Simulation summary

H3PO2 (Cmc21) by r²SCAN+D4 => mass density 1.35 g/cc, E_compound − E_competing phases 91 meV atom⁻¹; vs expt.: H3PO2 (phase not stated): density = 1.493 g/cm³ (292 K)
Na3CuMn2S4 (I-42m) by DFT-PBE => net magnetization 0.00 μB per atom
SOCl2 (P-1) by rev-vdW-DF2 => mean atomic volume 23.9 Å³/atom
CsYCd3Te5 (R3m) by DFT (r2SCAN) => net magnetization 0.00 μB per atom
SrSnSiO5 (C2/c) by DFT-PBEsol => PBEsol (∂P/∂T)_V at 300 K 1.63 MPa/K
alpha-sodium molybdate by hybrid DFT (HSE06) => theoretical band gap 6.14 eV; vs expt.: optical gap = 4.57 eV (absorption edge from [F(R)hv]^2 plot, UV-Vis diffuse reflectance)
beta-BaZr(PO4)2 by DFT (r2SCAN) => mean atomic volume 15.1 Å³/atom
tin tungstate (C2) by DFT (r2SCAN) => electronic contribution to the dielectric constant from r2SCAN 5.14
Pr3OsI3 (P2_1/m) by hybrid DFT (HSE06) (remark: 4f levels left out) => theoretical direct gap E_g^dir 0.45 eV
V2SI2 (I4/mmm) by r²SCAN+rVV10 => net magnetization 0.00 μB per atom
KCaO3(O2)2 (C2) by DFT (r2SCAN) => theoretical direct gap E_g^dir 1.22 eV
BeMnO3 (R-3c) by r²SCAN+U => mass density 4.50 g/cc, E_compound − E_competing phases 132 meV atom⁻¹
RaBa3Nb2O9 (P321) by DFT-PBEsol => net magnetization 0.00 μB per atom
CaY2Pt (Pnma) by DFT-PBE => mass density 6.00 g/cc, E_compound − E_competing phases 64 meV atom⁻¹, energy of cohesion 4.59 eV per atom, total DOS at the Fermi energy 1.02 per eV per atom
Sn5Ge2As2Te10 (Cm) by r²SCAN+rVV10 => mean atomic volume 29.7 Å³/atom
YPdPb (P-62m) by DFT-PBE => mean atomic volume 23.1 Å³/atom
La2NiRuO6 (P21/c) by a test of r²SCAN's magnetic order (no splitting calculated) => mean altermagnetic spin-splitting energy calculated with the HSE06 hybrid functional 0.000 eV
RbCaRh4P4 (P4/mmm) by DFT (r2SCAN) => theoretical band gap 0.00 eV
rubidium oxide (Pnma) by an optimally tuned hybrid (PBE-based, with a spin-orbit correction) => theoretical direct–fundamental bandgap difference (optimally tuned hybrid functional) 0.00 eV
V2O5 (C2/m) by DFT (r2SCAN) => electronic contribution to the dielectric constant from r2SCAN 4.43; vs expt.: V2O5 (Pmmn): electronic permittivity = 4
K2NiP2 (Cmcm) by DFT (r2SCAN) => shear elastic modulus 16 GPa, Young's modulus 40 GPa
La3Lu4YO12 (Pm) by DD-r²SCANH with spin-orbit coupling => offset of the lowest direct gap above the band gap computed with DD-r²SCANH 0.00 eV
PbNiPdF6 (Pc) by r²SCAN+U => formation energy per atom -2.05 eV per atom
SnSe (P63mc) by hybrid DFT (HSE06) => theoretical band gap 0.00 eV; vs expt.: SnSe (orthorhombic distorted rocksalt): band gap = 0.9 eV